Calculated properties

MgTe3 in P-42_1m, tetragonal | GGA-PBE | conduction-band effective mass 0.20 m0
SiO2 in Ima2 | revPBE+D3 (remark: doubtful: it relaxed to a cell whose proportions differ from the given one's by over 8%) | conduction-band effective mass 1.19 m0 [observed: SiO2 (amorphous): electron mass 0.5 m_e (film, tunnelling effective mass, thermally grown thin oxide, Fowler-Nordheim tunnelling)]
LaYNb2O8 in C2, monoclinic, shear strain of +3.38% between the [001] and [010] directions | GGA-PBE (remark: doubtful) | conduction-band effective mass 1.47 m0
otavite (cadmium carbonate) in R-3c, rhombohedral, (10-10) biaxial strain, ε = -0.75% | r2SCAN meta-GGA | conduction-band effective mass 0.57 m0
Sc2AlY3N6 in P2/m, monoclinic | r2SCAN meta-GGA (remark: doubtful) | conduction-band effective mass 0.28 m0
MgPb3Cd2O6 in P4mm, tetragonal, pressurized to 3 GPa | r2SCAN+rVV10 (remark: doubtful) | conduction-band effective mass 2.32 m0
In5GaAs2P4 in P1, triclinic, -3% axial strain along [010] at fixed cross-section | GGA-PBEsol | conduction-band effective mass 0.05 m0
SiGe in Imm2 | vdW-DF2 | conduction-band effective mass 0.25 m0
Mg2HfTiO6 in Pmm2, orthorhombic | GGA-PBE | conduction-band effective mass 0.50 m0
CSi3O8 in Cmmm, orthorhombic | r2SCAN meta-GGA | conduction-band effective mass 0.55 m0
K4BePAs in R3m, rhombohedral, shear strain of +2.25% between the [1-100] and [0001] directions | GGA-PBE | conduction-band effective mass 0.28 m0
SnSc2Te4 in I-4m2 | r2SCAN meta-GGA | conduction-band effective mass 0.49 m0